With r²SCAN, we obtain for double perovskite Ca$_2$AlNbO$_6$(010) (film thickness 10.8 Å) an ionization potential of 6.13 eV.